Simulation summary

| Formula | Case | Theory | Remark | Result |
|---|---|---|---|---|
| Ge(110), H-capped at every top Ge atom, with Br in place of 2.2 H per nm² | reaction H(surface) + HBr(g) → Br(surface) + H2(g), lateral cell area of 1.36 nm² | r2SCAN+rVV10 | this method missed its lab check on metals | integral reaction energy at this coverage, averaged from zero coverage -0.90 eV; coverage-averaged reaction energy, 0.7 nm⁻² → this coverage -0.90 eV |
| initially bare CoSi2(111), ending in a Si-Co-Si trilayer, after adsorbing 8.2 O per nm² | reaction H2O(g) → O(surface) + H2(g), 1.10 nm² cell | r2SCAN+rVV10 | not checked against measurements; a rebuilt layer, which a real surface needn't reach | integral reaction energy at this coverage, averaged from zero coverage -1.40 eV |
| Au(100) + 8.9 S/nm² (adsorbed on the bare surface) | reaction H2S(g) → S(surface) + H2(g), lateral cell area of 1.34 nm² | RPBE//r2SCAN+rVV10 | r2SCAN+rVV10 missed its lab check; a rebuilt layer, which a real surface needn't reach | integral reaction energy at this coverage, averaged from zero coverage 0.18 eV |
| fluorinated anatase TiO2(001), with 4.7 terminal F per nm², after adsorbing 3.1 HF per nm² | reaction HF(g) → HF(surface, split or whole), 1.28 nm² cell | RPBE//r2SCAN+rVV10 | not checked against measurements; a rebuilt layer, which a real surface needn't reach | integral reaction energy at this coverage, averaged from zero coverage -0.59 eV; coverage-averaged reaction energy, 1.6 nm⁻² → this coverage -0.56 eV |
| reconstructed, initially clean β-Si$_3$N$_4$(0001) surface with 4.0 adsorbed Cl atoms per nm² | reaction Cl(g) → Cl(surface), lateral cell area of 1.50 nm² | HSE06//r2SCAN+rVV10 | not checked against measurements; a rebuilt layer, which a real surface needn't reach; its edge-sharing tetrahedra may be unusually reactive | integral reaction energy at this coverage, averaged from zero coverage -3.55 eV |
| Pd(111) + 7.6 Br/nm² (adsorbed on the bare surface) | reaction 1/2 Br2(g) → Br(surface), lateral cell area of 0.79 nm² | RPBE//r2SCAN+rVV10 | r2SCAN+rVV10 missed its lab check; a rebuilt layer, which a real surface needn't reach; its electronic state is in doubt; r2SCAN+rVV10's magnetism here may be an artefact | integral reaction energy at this coverage, averaged from zero coverage -0.78 eV; coverage-averaged reaction energy, 5.1 nm⁻² → this coverage 0.07 eV |
| diamond(100)-(2×1), with one H on each dimer atom, after adsorbing 2.0 O per nm² | reaction H2O(g) → O(surface) + H2(g), 1.01 nm² cell | HSE06//r2SCAN+rVV10 | r2SCAN+rVV10 missed its lab check on metals; a rebuilt layer, which a real surface needn't reach | integral reaction energy at this coverage, averaged from zero coverage 0.96 eV |
| initially bare monoclinic WO3(001), after replacing 5.5 O per nm² by 2 F each | reaction O(surface) + 2 HF(g) → 2 F(surface) + H2O(g), 1.08 nm² cell | r2SCAN+rVV10 | not checked against measurements; a rebuilt layer, which a real surface needn't reach | integral reaction energy at this coverage, averaged from zero coverage -0.78 eV; coverage-averaged reaction energy, 3.7 nm⁻² → this coverage -0.30 eV |
| W(100) + 10.0 F/nm² (adsorbed on the bare surface) | reaction F(g) → F(surface), lateral cell area of 0.80 nm² | r2SCAN+rVV10 | this method missed its lab check; r2SCAN+rVV10's magnetism here may be an artefact | integral reaction energy at this coverage, averaged from zero coverage -5.63 eV |
| initially unpassivated 4H-SiC(11$\bar{2}$0) with 14.9 nm⁻² adsorbed Cl | reaction Cl(g) → Cl(surface), lateral cell area of 1.07 nm² | rev-vdW-DF2//r2SCAN+rVV10 | r2SCAN+rVV10 missed its lab check on metals; a rebuilt layer, which a real surface needn't reach | integral reaction energy at this coverage, averaged from zero coverage -3.19 eV |
| I-adsorbed ZrN(100) (θ = 7.2 I/nm², initially adsorbate-free surface) | reaction HI(g) → I(surface) + 1/2 H2(g), lateral cell area of 0.84 nm² | rev-vdW-DF2//r2SCAN+rVV10 | not checked against measurements | integral reaction energy at this coverage, averaged from zero coverage -1.80 eV |
| Ir(111) + 23.6 O/nm² (adsorbed on the bare surface) | reaction 1/2 O2(g) → O(surface), lateral cell area of 0.76 nm² | rev-vdW-DF2//r2SCAN+rVV10 | r2SCAN+rVV10 missed its lab check; a rebuilt layer, which a real surface needn't reach; r2SCAN+rVV10's magnetism here may be an artefact | integral reaction energy at this coverage, averaged from zero coverage -1.12 eV; coverage-averaged reaction energy, 15.7 nm⁻² → this coverage -0.91 eV |
| amorphous HfO2 with 6.7 OH per nm², after adsorbing 0.8 HF per nm² | reaction HF(g) → HF(surface, split or whole), 1.20 nm² cell | HSE06//r2SCAN+rVV10 | not checked against measurements; a rebuilt layer, which a real surface needn't reach; one patch of a glass that a learned potential made | integral reaction energy at this coverage, averaged from zero coverage -1.15 eV |
| Mo(100) + 2.5 H/nm² (adsorbed on the bare surface) | reaction 1/2 H2(g) → H(surface), lateral cell area of 0.79 nm² | RPBE//r2SCAN+rVV10 | r2SCAN+rVV10 missed its lab check; r2SCAN+rVV10's magnetism here may be an artefact | integral reaction energy at this coverage, averaged from zero coverage -0.64 eV; coverage-averaged reaction energy, 1.3 nm⁻² → this coverage -0.66 eV |
| α-quartz SiO2(10-10) with 7.6 vicinal silanols per nm², after adsorbing 3.1 HCl per nm² | reaction HCl(g) → HCl(surface, split or whole), 1.31 nm² cell | rev-vdW-DF2//r2SCAN+rVV10 | not checked against measurements | integral reaction energy at this coverage, averaged from zero coverage -0.40 eV; coverage-averaged reaction energy, 1.5 nm⁻² → this coverage -0.42 eV |
| Rh(100) + 13.9 Br/nm² (adsorbed on the bare surface) | reaction 1/2 Br2(g) → Br(surface), lateral cell area of 1.15 nm² | RPBE//r2SCAN+rVV10 | r2SCAN+rVV10 missed its lab check; a rebuilt layer, which a real surface needn't reach; its electronic state is in doubt | integral reaction energy at this coverage, averaged from zero coverage -0.83 eV; coverage-averaged reaction energy, 10.5 nm⁻² → this coverage -0.25 eV |